We ran r²SCAN on Mn2Ir in P4/mmm and found that its γ (most stable face and termination) is 1.97 J m⁻² and its work function of the most stable termination of the lowest-energy surface is 4.71 eV. We ran r²SCAN on the (1-10) face of Fe5(PO4)4 in P-1 and found that its ionisation energy is 6.30 eV. We ran r²SCAN on Zr3Se in P42/n and found that its elongation ratio of the Wulff shape is 1, its Wulff shape flatness is 1.04, its surface area fraction of the dominant form on the equilibrium crystal shape is 27 %, its average surface energy γ_avg of the Wulff particle is 1.49 J m⁻², its 5 nm particle formation energy is -0.549 eV per atom and its Wadell sphericity of the Wulff polyhedron is 0.96. When Mg4Cu in I4/m is calculated with r²SCAN, the V/N is 19.4 Å³/atom.